Calculated properties

YbWO4 in I41/amd by PBE => formation energy from the elements -2.6 eV/atom
Pb2BrF3 in P-3m1, trigonal by PBE => net spin moment 0.0 μB per atom
CaMnO2 in I41/amd, tetragonal by HSE06 => computed E_g^dir 4.11 eV, mass per unit volume 4.29 g cm⁻³
lithium gallium diselenide in Pna21, orthorhombic by r2SCAN => mass per unit volume 4.16 g cm⁻³, E_compound − E_competing phases -81 meV per atom, cohesive energy per atom 3.42 eV/atom; vs expt.: density = 4.24 g/cm³ (single crystal, calculated from X-ray cell)
CdI2-type VI2 in P-3m1 by r2SCAN+rVV10 => mass per unit volume 5.28 g cm⁻³, E_compound − E_competing phases -164 meV per atom, cohesive energy per atom 3.47 eV/atom; vs expt.: density = 5000 kg/m³, or 5 g/cm³ (hexagonal), cohesive energy = 3.4 eV per atom (heats of formation)
CsYS2 in R-3m by r2SCAN => formation energy from the elements -2.1 eV/atom
NiAs-type baria in P63/mmc, hexagonal by HSEsol => computed band gap 3.5 eV; vs expt.: BaO (rocksalt, Fm-3m): band gap = 4.0 eV
ThAuIn in F-43m, cubic by r2SCAN => mass per unit volume 11.02 g cm⁻³, cohesive energy per atom 4.65 eV/atom
BaCdO2 in P4/mmm, tetragonal by r2SCAN => mass per unit volume 6.65 g cm⁻³, E_compound − E_competing phases 131 meV per atom, cohesive energy per atom 4.12 eV/atom, N(E_F) 0.09 per eV per atom
CoF4 in Fdd2 by r2SCAN+U => net spin moment 0.0 μB per atom
Lu3SeSF5 in R3m by r2SCAN+rVV10 => volume 14 A^3/atom
Ca2MnRuGe2 in P4/nmm, tetragonal by PBE with spin-orbit coupling in second variation => magnetocrystalline anisotropy constant K (PBE) 0.22 MJ/m³, MAE per magnetic atom (PBE) 0.170 meV, m_orb of the most magnetic atom (PBE) 0.018 Bohr magnetons